Simulation summary

elementary step NH₂* → NH* + H* on NH-precovered Mo(110) (12.5 NH/nm²), cell cross-section 1.12 nm^2 by harmonic transition-state theory on r2SCAN+rVV10//rev-vdW-DF2 (remark: the same calculation in rev-vdW-DF2 missed its lab check on clean surfaces' barriers; the layer rearranges into a higher form than its reference, and a lower one may exist; the barrier may be too high, as the path starts above the reactants' lowest state) => log10 of the backward rate constant in s⁻¹ (300 °C, per site at unit coverages) 0.8
reaction C2* → 2 C* on Si/Ti-terminated C54-TiSi2(131) (axes a < b < c) by harmonic transition-state theory on RPBE//rev-vdW-DF2 (remark: the surface itself rearranges; the saddle has no imaginary mode on a rigid slab; a much lower path may exist) => log10 of the backward rate constant in s⁻¹ (300 °C, per site at unit coverages) 5.0